Simulation summary

Within GGA-PBE, MnV(BO₃)₂ (R3̄) is found to have a calculated density of 3.99 g/cm^3, an E_hull (compound itself excluded from the hull) of 45 meV atom⁻¹, a cohesive energy of the solid of 6.20 eV per atom and a N(E_F) of 0.42 per eV per atom. Eu2GaTaO6 (P21/c) was studied in GGA-PBE, where its calculated density equals 8.64 g/cm^3, its E_hull (compound itself excluded from the hull) equals 30 meV atom⁻¹ and its cohesive energy of the solid equals 6.04 eV per atom.